At the HSE06 level, a Si atom (bonded to 1 N at 1.75 Å, 1 S at 2.16 Å and 2 Si at 2.34 to 2.36 Å; bonded to the added S; 1.2 Å into the Si from the interface) at a regular Si-Si bond with added S (charge 0; 0.9 Å into the Si from the interface) in a stack of crystalline Si(001) with a nitrided SiO2 overlayer (remark: one small model of the interface) shows a ground-state intrinsic atomic orbital charge q_IAO of Si of 0.61 e.